Calculated properties

| Crystal | Space group | Method | Result |
|---|---|---|---|
| LaGaSb₂ | P6/mmm | r2SCAN+rVV10 | resistivity × MFP, worst axis 59.9 ×10⁻¹⁶ Ω m² |
| Sc₆C₂NSe₃ | C2/m | r2SCAN meta-GGA | resistivity × MFP, worst axis 38.1 ×10⁻¹⁶ Ω m² |
| Fe₃Ni₁₃ | P-6m2 | r2SCAN meta-GGA | resistivity × MFP, worst axis 11.4 ×10⁻¹⁶ Ω m²; transport spin polarization 79 % |
| V₆Fe₇ | R-3m | r2SCAN meta-GGA | resistivity × MFP, worst axis 19.0 ×10⁻¹⁶ Ω m²; transport spin polarization -4 % |
| Bi3PdO7 | C2221 | r2SCAN meta-GGA | resistivity × MFP, worst axis 71.0 ×10⁻¹⁶ Ω m² |
| Sr₂Mg₃In | R-3m | r2SCAN meta-GGA | resistivity × MFP, worst axis 17.4 ×10⁻¹⁶ Ω m² |
| LiBa2AlGe2 | Ibam | r2SCAN meta-GGA | resistivity × MFP, worst axis 456 ×10⁻¹⁶ Ω m² |
| Sc4AgInAl2 | R-3m | r2SCAN meta-GGA | resistivity × MFP, worst axis 20.4 ×10⁻¹⁶ Ω m² |
| LaTiIr₂Ga | I-4m2 | r2SCAN meta-GGA | resistivity × MFP, worst axis 28.4 ×10⁻¹⁶ Ω m² |
| TiNbPdZn | P4mm | r2SCAN meta-GGA | resistivity × MFP, worst axis 19.1 ×10⁻¹⁶ Ω m²; transport spin polarization 14 % |
| Pd₂Au₅Zn₅ | C2/m | r2SCAN meta-GGA | resistivity × MFP, worst axis 14.4 ×10⁻¹⁶ Ω m² |
| TiNbCu₄ | Immm | r2SCAN meta-GGA | resistivity × MFP, worst axis 19.0 ×10⁻¹⁶ Ω m² |
| RhZn₅ | Immm | r2SCAN meta-GGA | resistivity × MFP, worst axis 26.4 ×10⁻¹⁶ Ω m² |
| Zr₃PdS | Cmcm | r2SCAN meta-GGA | resistivity × MFP, worst axis 25.9 ×10⁻¹⁶ Ω m² |
| Y₆PN₂S₃ | C2/m | r2SCAN meta-GGA | resistivity × MFP, worst axis 29.9 ×10⁻¹⁶ Ω m² |
| Y2Mn3FeGe4 | P-4m2 | r2SCAN meta-GGA | resistivity × MFP, worst axis 49.4 ×10⁻¹⁶ Ω m²; transport spin polarization 22 % |
| Ca₄LaPd₅ | P4/mmm | r2SCAN meta-GGA | resistivity × MFP, worst axis 24.3 ×10⁻¹⁶ Ω m² |
| Sr₅MgZn₄ | P4/mmm | r2SCAN meta-GGA | resistivity × MFP, worst axis 19.9 ×10⁻¹⁶ Ω m² |
| BaCaGaGe | Amm2 | r2SCAN meta-GGA | resistivity × MFP, worst axis 292 ×10⁻¹⁶ Ω m² |
| Ca₃Ni₄Ge₂ | C2/m | r2SCAN meta-GGA | resistivity × MFP, worst axis 80.7 ×10⁻¹⁶ Ω m² |
| MnTaTe₄ | P-3m1 | r2SCAN+rVV10 | resistivity × MFP, worst axis 125 ×10⁻¹⁶ Ω m²; transport spin polarization -9 % |
| CaPtAuAl₂ | P4/nmm | r2SCAN meta-GGA | resistivity × MFP, worst axis 20.4 ×10⁻¹⁶ Ω m² |
| Mg2IrZn | Cmcm | r2SCAN meta-GGA | resistivity × MFP, worst axis 28.3 ×10⁻¹⁶ Ω m² |
| Mn₂RhIr | I4/mmm | r2SCAN meta-GGA | resistivity × MFP, worst axis 14.9 ×10⁻¹⁶ Ω m² |